{"formula": "PbZnO2", "sg": "P4/nmm, #129", "case": "neutral vacant Zn site (Vac_Zn), supercell size: 32 atoms", "xc": "TPSS", "remark": "doubtful: the moment doesn't fit the electron count, so bands are partly filled on this k-mesh", "net spin moment of the cell [μB]": 1.369, "largest spin moment on one atom [μB]": 0.138}
{"formula": "SrLa2P2Cl2", "sg": "Cc", "case": "neutral La vacancy (site 2 of 2), 28-atom cell", "xc": "PBEsol", "remark": "doubtful", "net spin moment of the cell [μB]": 0.436, "largest spin moment on one atom [μB]": 0.040}
{"formula": "ScGaO3", "sg": "R3c, #161", "case": "Sn dopant on a Sc site (Sn_Sc), Sn doping level: 25%", "xc": "LDA", "remark": "doubtful", "net spin moment of the cell [μB]": 0.439, "largest spin moment on one atom [μB]": 0.148}
{"formula": "NaInSe2", "sg": "R-3m", "case": "As substituting for Se, 1 in 14", "xc": "PBEsol", "net spin moment of the cell [μB]": 1, "largest spin moment on one atom [μB]": 0.133}